Simulation summary

cubic Ba2LaNbO6 (Fm-3m) by DFT-PBE -> lowest zone-center optical phonon frequency (negative if imaginary) -145.1 cm-1, one-third of the trace of the high-frequency dielectric tensor 4.813, polarization-averaged long-wavelength refractive index 2.194, birefringence n_∥ − n_⊥ relative to the optic axis 0.000
Ca4PBiO (I4mm) by DFT-PBE -> lowest zone-center optical phonon frequency (negative if imaginary) 77.09 cm-1
platinum diselenide, sheet by DFT-PBE -> lowest zone-center optical phonon frequency (negative if imaginary) 170.4 cm-1
rhombohedral Ga4B3Sb7 (R3m) by PET-OMat-S (machine-learned potential) -> lowest zone-center optical phonon frequency (negative if imaginary) 26.16 cm-1
orthorhombic In7NP6 (Imm2) by PET-MAD-S 1.6+D3(BJ) (machine-learned potential) -> lowest zone-center optical phonon frequency (negative if imaginary) 42.71 cm-1
tetragonal bismuth scandate (I4/mcm) by MACE-MPA-0 (machine-learned potential) -> lowest zone-center optical phonon frequency (negative if imaginary) -200.5 cm-1
wurtzite cadmium telluride by DFT-PBEsol -> lowest zone-center optical phonon frequency (negative if imaginary) 26.63 cm-1
monoclinic TiWO5 (C2) by PET-OMat-S+D3(BJ) (machine-learned potential) -> lowest zone-center optical phonon frequency (negative if imaginary) 99.92 cm-1
orthorhombic Cd5SSe4 (Immm) by PET-MAD-S 1.6 (machine-learned potential) -> lowest zone-center optical phonon frequency (negative if imaginary) 32.12 cm-1
tetragonal RbZn4As3 (P4/mmm) by DFT-r2SCAN (remark: doubtful: the k-mesh, or the interpolation on it, may be too coarse) -> lowest zone-center optical phonon frequency (negative if imaginary) -40.69 cm-1
monoclinic GeSiN2O (Cc), -1% axial strain in the [010] direction by DFT-PBEsol -> lowest zone-center optical phonon frequency (negative if imaginary) 165.6 cm-1, one-third of the trace of the high-frequency dielectric tensor 3.721, polarization-averaged long-wavelength refractive index 1.929
AgGaO2 (R-3m), on the lattice of AgInO2 by DFT-r2SCAN -> lowest zone-center optical phonon frequency (negative if imaginary) 73.32 cm-1
trigonal Fe5CoTe6 (P-3m1) by MACE-MPA-0 (machine-learned potential) -> lowest zone-center optical phonon frequency (negative if imaginary) 48.97 cm-1
GeSi3 (P-4m2), +1% biaxial strain in the (100) plane by Tersoff (force field) -> lowest zone-center optical phonon frequency (negative if imaginary) 208.9 cm-1
cubic Sn7C (P-43m), under biaxial strain of -1.5% in the (001) plane by PET-OMat-S (machine-learned potential) -> lowest zone-center optical phonon frequency (negative if imaginary) 36.16 cm-1
orthorhombic CoPd2Si6 (Immm) by DFT-PBE -> lowest zone-center optical phonon frequency (negative if imaginary) 89.41 cm-1